First-principles data

## gaseous Rh(iPr-amd)(CO), name: carbonyl(N,N'-diisopropylacetamidinato)rhodium
ωB97M-V//ωB97X-D3(BJ) results
Rh 4d share of the orbital emptied by vertical ionization: 51 %
N 2p share of the orbital emptied by vertical ionization: 39 %
C 2p share of the orbital emptied by vertical ionization: 4 %
root-mean-square radius of the orbital emptied by vertical ionization: 1.7 Å

## interstitial H in amorphous In-Ga-Zn oxide (In:Ga:Zn = 3:1:1), 168-atom sample no. 7, Fermi level at the conduction band minimum, against ½H2
HSE06 (relaxed in HSE06) results
remark: a learned potential made the glass; not checked against measurements
formation energy at the most stable site (charge +1): -1.41 eV
formation energy at the most stable site (charge -1, counting only the hydride at -1): 0.85 eV
formation energy at the most stable site (charge -1, as a hydroxyl beside two trapped electrons): 0.13 eV

## gas-phase reaction Ir(acac)3 → Ir(acac)2 + acac, acac: acetylacetonato
a collision-limit estimate on ωB97M(2)//PBE0-D3(BJ) results
remark: not checked against measurements
log10 of an upper bound on the high-pressure rate constant in s⁻¹ (200 °C): -14.4
log10 of an upper bound on the high-pressure rate constant in s⁻¹ (300 °C): -7.9
log10 of an upper bound on the high-pressure rate constant in s⁻¹ (400 °C): -3.4

## gas-phase dissociative ionization e⁻ + ZrCpMe3 → ZrCpMe2 + CH3⁺ + 2 e⁻
r2SCAN-D4//ωB97X-D3(BJ) results
remark: not checked against measurements
thermochemical threshold energy at 0 K: 13.04 eV

## bare monoclinic HfO2(-111), ordered monolayer of the carboxylic acid C12H22O2 (R-COOH → RCOO* + H*, R = undec-10-enyl, H* on a surface anion)
BEEF-vdW on rev-vdW-DF2 geometries results
remark: this kind of calculation missed its lab check
packing density with the lowest energy per molecule (out of 2.29 and 4.58): 2.29 molecules/nm²

## fragmentation of an isolated TiF(OH) molecule into TiF⁻ and OH upon electron attachment
B2GP-PLYP-D3(BJ)//ωB97X-D3(BJ) results
remark: not checked against measurements
thermochemical threshold energy at 0 K: 4.39 eV

## zinc blende AlN co-doped with 4.17% Mg and 2.08% Ta on the cation sites, fully relaxed, single Al₄₅Mg₂TaN₄₈ SQS
r2SCAN+rVV10 results
effective coordination number of N: 4.0
mean bond length of N: 1.897 Å

## antipolar orthorhombic (Pbca) Hf0.5Zr0.5O2, clamped to the polar phase's (001) plane at +3% biaxial strain, in its own lowest orientation, one quasi-random Hf16Zr16O64 cell
PBEsol results
remark: not checked against measurements
energy relative to the polar Pca21 film: -23.4 meV per formula unit

## γ-copper(I) bromide (space group F-43m)
r2SCAN+rVV10//rev-vdW-DF2 results
remark: not checked against measurements
harmonic free energy of formation at 200 °C (from solid Cu and Br2 gas at 1 bar): -0.302 eV/atom
harmonic free energy of formation at 300 °C (from solid Cu and Br2 gas at 1 bar): -0.272 eV/atom
harmonic free energy of formation at 400 °C (from solid Cu and Br2 gas at 1 bar): -0.243 eV/atom

## a-InGaZnO₄ (low density, 5.24 g/cc), In atom (with a share of the trapped electrons; neighbours O at 2.06, 2.14 and 2.17 Å; nearest metal In at 2.84 Å; 1.57 Å from the defect) at an O vacancy holding one H (charge -1; as H on metal; the missing O was bonded to 2 In and 1 Zn; nearest metals In at 1.6 Å, In at 1.8 Å, Zn at 2.2 Å, Zn at 2.6 Å and In at 3.4 Å)
LAK on r2SCAN geometries results
remark: such values missed their lab check, which had only other elements; a learned potential made the glass; metals trap two of the electrons, and in HSE06 such forms are almost never as stable as charge +1
quadrupole coupling C_Q of ¹¹⁵In: 299 MHz
field-gradient asymmetry η: 0.30

## GaF3(01-12) at its fivefold site, reaction Ga(acac)* + F* + Hacac(g) → Ga(acac)2* + HF(g) at a top Ga atom (originally bonded to 5 F), 2.01 nm² cell
ωB97M-V//r2SCAN+rVV10 results
remark: not checked against measurements; a state may be metastable
reaction energy of the ligand's uptake: -0.06 eV

## zinc-blende boron phosphide (space group F-43m), Si_P defect, q = -1, without phonon-carrier scattering
PBEsol (partly with r2SCAN force constants) + T-matrix and Boltzmann transport results
remark: the same calculation in r2SCAN missed its lab check on dopants that give free carriers; the change in the bonds probably reaches beyond the atoms calculated
lattice thermal conductivity at 300 K (1e17 defects/cm³): 495 W/(m K)
lattice thermal conductivity at 300 K (1e18 defects/cm³): 495 W/(m K)
lattice thermal conductivity at 300 K (1e19 defects/cm³): 491 W/(m K)
lattice thermal conductivity at 300 K (1e20 defects/cm³): 458 W/(m K)
lattice thermal conductivity at 300 K (1e21 defects/cm³): 329 W/(m K)

## the reaction CH3* → CH2* + H* on Al-terminated Al3Ta(110)
harmonic transition-state theory on RPBE//rev-vdW-DF2 results
log10 of the forward rate constant in s⁻¹ (200 °C): -5.6
log10 of the forward rate constant in s⁻¹ (300 °C): -2.6
log10 of the forward rate constant in s⁻¹ (400 °C): -0.4
log10 of the backward rate constant in s⁻¹ (300 °C, per site at unit coverages): 4.1

## P42/nmc-phase HfO₂ whose cation sites are 6.25% V and whose anion sites are 3.12% N, fully relaxed, single Hf₃₀V₂O₆₂N₂ SQS
HSE06 results
remark: the same calculation in r2SCAN+rVV10 missed its lab check; the tetragonal cell is distorted, and is tetragonal only on average; functionals disagree widely
mean static permittivity (at fixed strain): 41.1
lowest principal static permittivity (at fixed strain): 20.1
middle principal static permittivity (at fixed strain): 47.6
highest principal static permittivity (at fixed strain): 55.8

## isolated neutral P–Ge diatomic system, lowest state found, E_int/Vnn, with Vnn the nuclear repulsion energy
scalar-relativistic r2SCAN results
remark: not checked against measurements
screening function (0.5 Å apart): 0.0689
screening function (0.6 Å apart): 0.0466
screening function (0.7 Å apart): 0.0307
screening function (0.8 Å apart): 0.0209
screening function (0.9 Å apart): 0.0147
screening function (1 Å apart): 0.0105

## MoO2I2 adsorbed on Si-terminated Mo3Si(110)
detailed balance with unit sticking on rev-vdW-DF2 results
remark: this method missed its lab check on binding energies
log10 of the desorption rate constant in s⁻¹ (200 °C): -22.1
log10 of the desorption rate constant in s⁻¹ (300 °C): -15.0
log10 of the desorption rate constant in s⁻¹ (400 °C): -10.0

## a-InGaZnO (In:Ga:Zn = 2:1:1), O atom (bonded to 2 Ga and 1 Zn; 3.96 Å from the defect) at an O vacancy (charge +2; the missing O was bonded to 4 In; nearest metals In at 2.1 Å, In at 2.2 Å, In at 2.6 Å, In at 2.9 Å and In at 3.5 Å)
HSE06 on r2SCAN geometries results
remark: such values missed their lab check; a learned potential made the glass
quadrupole coupling C_Q of ¹⁷O: 3.94 MHz

## Ir(cyclo[CCHCHCHCH]) adsorbed on Al/Ir-terminated IrAl(110)
r2SCAN+rVV10//rev-vdW-DF2 results
remark: the same calculation in rev-vdW-DF2 missed its lab check
formation energy (against Ir(s), CH4(g) and H2(g)): 6.82 eV

## the gas-phase ion-pair formation e⁻ + GaMe2(SH) → GaMe(SH)⁺ + CH3⁻ + e⁻
r2SCAN-D4//ωB97X-D3(BJ) results
remark: not checked against measurements
thermochemical threshold energy at 0 K: 9.78 eV

## reaction CoCp2* + H* → Co(Cp)* + CpH* on Co/Si-terminated CoSi(100)
r2SCAN+rVV10//rev-vdW-DF2 results
remark: the same calculation in rev-vdW-DF2 missed its lab check; the energy of spin polarization is rev-vdW-DF2's; may be too high, as its change with spin is borrowed; the path may rise further; only an estimate, as no saddle converged; the slab's lower magnetic state isn't used
activation barrier from the separately adsorbed reactants: 1.83 eV

## reaction Ta((CH3)3CNH)(NH2)* → Ta((CH3)3CNH)(NH)* + H* on N-terminated ε-TaN(10-11)
r2SCAN+rVV10//rev-vdW-DF2 results
remark: this method puts whole depositions too far uphill
reaction energy (each species adsorbed separately): -1.00 eV

## the reaction CHNH2* → CHNH* + H* on Si-terminated C49-TiSi2(021) (axes a < c < b)
rev-vdW-DF2 results
remark: this method missed its lab check; the surface itself rearranges
activation barrier from the adsorbed reactant: 0.92 eV

## dissociative (e,2e) reaction of gas-phase WH₂Cl₄ leading to neutral WHCl₄ and the H⁺ ion
r2SCAN-D4//ωB97X-D3(BJ) results
remark: not checked against measurements
thermochemical threshold energy at 0 K: 15.65 eV

## MoI⁻ + I dissociation channel of isolated MoI₂⁻
ωB97M-V//ωB97X-D3(BJ) results
remark: not checked against measurements
dissociation energy at 0 K: 3.98 eV

## Cu adatom on free-standing 1H-MoS₂ monolayer with a θ = 21.8° 5-7 tilt GB featuring Mo-Mo bonds, at its final position after adsorption
r2SCAN+rVV10 results
Bader charge of Cu: 0.26 e
Hirshfeld moment of Cu: 0.05 μB
net spin moment: 1 μB
shortest Cu-S distance: 2.17 Å
shortest Cu-Mo distance: 2.56 Å

## reaction Ru(acac)2(CO)2(g) + 18 N2O(g) → Ru(s) + 12 CO2(g) + 7 H2(g) + 18 N2(g), acac: acetylacetonate
CCSD(T) with measured sublimation enthalpies results
reaction enthalpy at 298 K: -53.45 eV

## tantalum (space group Im-3m), hop of a single Ir impurity into an adjacent Ta vacancy, hop length 2.86 Å, hop vector (0.5, 0.5, 0.5) in units of the lattice vectors a, b, c
PBEsol + a wind-force scattering model results
remark: the same calculation in r2SCAN missed its lab check; its sign is often wrong in transition metals
electron-wind coefficient K, the wind's effective charge times the resistivity (negative if pushed along the electron flow) (current along the jump): 69 μΩ cm

## gas-phase dissociative electron attachment e⁻ + AlMe2(NEt2) → AlMe2 + NEt2⁻
r2SCAN-D4//ωB97X-D3(BJ) results
remark: not checked against measurements
thermochemical threshold energy at 0 K: 3.12 eV

## bare Rh(111), reaction OMe* + H* → MeOH (ligand's removal by adsorbed hydrogen; following MeOH → OMe* + H*), 0.99 nm² cell
RPBE//r2SCAN+rVV10 results
remark: not checked against measurements; its electronic state is in doubt; r2SCAN+rVV10's magnetism here may be an artefact
activation barrier: 0.84 eV
reverse barrier (from the adsorbed products): 0.96 eV

## pristine Mo(110), reaction MoO2Cl2 → MoO2Cl* + Cl* at a full inhibitor layer of 2,2,6,6-tetramethyl-3,5-heptanedione (enol) (bound by Hthd → C11H19O2* + ½ H2; 1.3 per nm²), surface cell area 1.54 nm², p = 10 Pa
transition-state theory on r2SCAN+rVV10 results
remark: not checked against measurements; an upper limit; with estimated vibrations
log10 of the net rate per site in s⁻¹, ignoring competing reactions (250 °C): 4.2
log10 of the net rate per site in s⁻¹, ignoring competing reactions (400 °C): 4.2
log10 of the net rate per site in s⁻¹, ignoring competing reactions (550 °C): 4.1

## Mg in place of Al paired with Hf in place of Al at the 180° domain wall on (21-30) in wurtzite AlN, an IDB* with a kink every 2½ cells, whose step moves those kinks, charge 0, defect at (0.333, 0.667, 0) and (-0.333, 0.333, -0.5) of the non-polar parent's cell, one defect per 82 Å² of wall
LDA on r2SCAN+rVV10 geometries results
remark: not checked against measurements
highest overall climb for the wall to pass the defect (easier direction): 1.068 eV
highest overall climb for the wall to pass the defect (harder direction): 1.199 eV
barrier for the same area of wall without the defect: 0.976 eV

## a-InGaZnO (In:Ga:Zn = 1:3:2), O atom (bonded to 2 Ga and 1 Zn; 3.01 Å from the defect) at an O vacancy (charge +2; the missing O was bonded to 1 Ga and 2 Zn; nearest metals Zn at 2.4 Å, Zn at 2.6 Å, Ga at 2.8 Å, Ga at 3.4 Å and Ga at 3.4 Å)
r2SCAN results
remark: not checked against measurements; a learned potential made the glass; without the cell's charged background, about 0.2 eV higher per unit of positive charge; with the core hole its sign may differ
initial-state O 1s binding-energy shift (relative to its element's mean in the defect-free film): 0.28 eV
initial-state O 1s binding-energy shift (relative to the same atom without the defect): -0.07 eV